DFT-LDA gives a freestanding sheet of MoSTe [P-3m1] (4L) a CBM depth below vacuum of 5.23 eV.
HSE06@PBE predicts that a freestanding sheet of MoAsBr [R3m] (1 ML) (remark: doubtful) has a CBM depth below vacuum of 4.70 eV.
GGA-PBEsol gives a (11-20)-oriented Zn<sub>2</sub>SSe surface [P3m1] (7.8-Å-thick slab) a CBM depth below vacuum of 3.59 eV.
HSE06@PBE gives the (100) surface of Ge2Si3 [C2/m] (11.4 Å film, hydrogen-capped) a CBM depth below vacuum of 3.31 eV.
GGA-PBE gives a (10-10)-oriented Pb<sub>3</sub>STe<sub>2</sub> surface [P-3m1] (7.8-Å-thick slab) a CBM depth below vacuum of 4.08 eV.
DFT-LDA gives a freestanding sheet of SnSSe [P3m1] (1 ML) (remark: doubtful) a CBM depth below vacuum of 5.58 eV.
HSE06@PBE gives a (110)-oriented slab of silicon disulfide (SiS<sub>2</sub>) (~10 Å thick) a CBM depth below vacuum of 3.95 eV.
PBE+D3(BJ) gives a freestanding sheet of Zr<sub>3</sub>TiSe<sub>8</sub> [Pmm2] (1 ML) (remark: doubtful) a CBM depth below vacuum of 5.25 eV.
PBE+D3 predicts that a (11-20)-oriented Ga<sub>3</sub>Al<sub>2</sub>P<sub>2</sub>As<sub>3</sub> surface [R3m] (8.0-Å-thick slab) has a CBM depth below vacuum of 4.14 eV.
PBE+D3(BJ) predicts that a sheet of 3R-MoSSe [R3m] (3 layers) (remark: doubtful) has a CBM depth below vacuum of 5.37 eV.
GGA-PBE predicts that the (001) surface of clinopyroxene MgGeO3 [C2/c] (5.1 Å film) has a CBM depth below vacuum of 3.50 eV.
optB88-vdW predicts that the (11-20) surface of TiSiC2 [P63mc] (4.8 Å film) has a CBM depth below vacuum of 4.32 eV.
HSE06@PBE gives a neutral V<sub>Te</sub> center (next to 2 Bi and 1 Sb) in a sheet of BiSbTe<sub>3</sub> (20 atoms/cell) (remark: doubtful) a CBM depth below vacuum of 4.23 eV.
Experiment gives Ga2O3 (C2/m) an electron affinity of 4 eV. DFT-LDA gives a (0001)-oriented alpha-gallium(III) oxide surface [R-3c] (9.0-Å-thick slab) a CBM depth below vacuum of 4.38 eV.
HSE predicts that a (010)-oriented SnGeSi<sub>4</sub> surface [Cm] (slab thickness 8.0 Å, H-passivated) has a CBM depth below vacuum of 3.20 eV.
HSE06@PBE predicts that a freestanding sheet of WMoTe<sub>4</sub> [C2/m] (2L) has a CBM depth below vacuum of 3.42 eV.
HSE06@PBE gives a (110)-oriented slab of mercury telluride (HgTe) (approx. thickness 7 Å, Se instead of the outermost Te) a CBM depth below vacuum of 4.82 eV.
GGA-PBE gives a hexagonal GaVC2(10-10) slab [P63mc, hexagonal] (slab thickness = 14.3 Å) a CBM depth below vacuum of 3.66 eV.
BLYP gives a (11-20)-oriented In<sub>2</sub>PAs surface [P3m1] (6.3-Å-thick slab) a CBM depth below vacuum of 3.96 eV.
As measured, Y2O3 (Ia-3) has an electron affinity of 1.84 eV. GGA-PBE predicts that the (0001) surface of Y2O3 [R-3c] (5.1 Å film) has a CBM depth below vacuum of 1.32 eV.
r²SCAN predicts that the Va_S× defect (site 1 of 2) in a sheet of ordered GaTe0.25Se0.25S0.5 (supercell size: 32 atoms) (remark: doubtful) has a CBM depth below vacuum of 4.61 eV.
GGA-PBEsol predicts that a (11-20)-oriented alpha-NaFeO2-type potassium bismuth sulfide surface (10.4-Å-thick slab) has a CBM depth below vacuum of 3.21 eV.
When the (110) surface of GaAs (F-43m) is measured, the electron affinity is 4.07 eV (single crystal, (110) face, photoelectric threshold minus gap). GGA-PBE predicts that a (110)-oriented surface of gallium arsenide (GaAs) (14.2-Å-thick slab) has a CBM depth below vacuum of 4.15 eV.
GGA-PBE gives a (100)-oriented Ga<sub>2</sub>Al<sub>3</sub>As<sub>5</sub> surface [I-4m2] (8.1-Å-thick slab) a CBM depth below vacuum of 4.07 eV.
DFT-LDA gives a freestanding sheet of Sc<sub>2</sub>Ge<sub>2</sub>S<sub>5</sub> [P-3m1] (1 ML) a CBM depth below vacuum of 5.20 eV.
Experimentally, HfO2 (phase not stated) has an electron affinity of 2.5 eV. GGA-PBEsol predicts that a (010)-oriented monoclinic hafnia surface (7.7-Å-thick slab) has a CBM depth below vacuum of 1.76 eV.
HSE06@PBE predicts that a freestanding sheet of 3R-tungsten disulfide (4L) (remark: doubtful) has a CBM depth below vacuum of 3.59 eV.
PBE+D3(BJ) gives a freestanding sheet of HfTiN<sub>2</sub>Cl<sub>2</sub> [Pmm2] (1 ML) (remark: doubtful) a CBM depth below vacuum of 5.02 eV.
HSE06@PBE predicts that a (100)-oriented KMgSb surface [P4/nmm] (14.5-Å-thick slab) has a CBM depth below vacuum of 2.42 eV.
Measurements on PbTe (cubic, Fm-3m) find an electron affinity of 4.6 eV (298 K). PBE+SOC gives a (001)-oriented surface of altaite (lead telluride) (13.1-Å-thick slab) a CBM depth below vacuum of 4.04 eV.
GGA-PBEsol predicts that the (11-20) surface of CdSiCTe [R3m] (7.8 Å film) has a CBM depth below vacuum of 4.36 eV.
GGA-PBE predicts that a (100)-oriented Pb<sub>2</sub>Be<sub>2</sub>MgS<sub>5</sub> surface [C2/m] (19.3-Å-thick slab) has a CBM depth below vacuum of 4.84 eV.